DFT results

Mg₂ZrVS₆ (space group R3) was studied in DFT-r2SCAN (remark: doubtful: it includes the strain energy of another functional's geometry), where its heat of formation equals -1.4 eV atom⁻¹. 3R-MoSSe (space group R3m) was studied in optB88-vdW (remark: doubtful: it includes the strain energy of another functional's geometry), where its heat of formation equals -0.8 eV atom⁻¹. PtCu3As2 (space group P-4m2) was studied in WC, where its heat of formation equals 0.0 eV atom⁻¹. Within WC, Ge2Sb2Te5 (space group Cm) (remark: doubtful: it includes the strain energy of another functional's geometry) is found to have a heat of formation of -0.1 eV atom⁻¹. When Ge2Sb2Te5 (layered tetradymite-like, P-3m1) is measured, the formation enthalpy is -96.16 kJ/mol (298 K, silver-saturated, extrapolated from 455-505 K, EMF of galvanic cells). GaAlNP (space group P3m1) was studied in DFT-r2SCAN, where its heat of formation equals -0.5 eV atom⁻¹. Within r²SCAN+D3(BJ), AlB₃P₄ (space group C2/m) is found to have a heat of formation of 0.0 eV atom⁻¹. Within DFT-PBEsol, Mg₂ScNbO₆ (space group Pmm2) is found to have a heat of formation of -2.7 eV atom⁻¹. Sb4S3Te3 (space group C2/m) was studied in PET-OMat-S+D3(BJ) (machine-learned potential), where its heat of formation equals -0.2 eV atom⁻¹.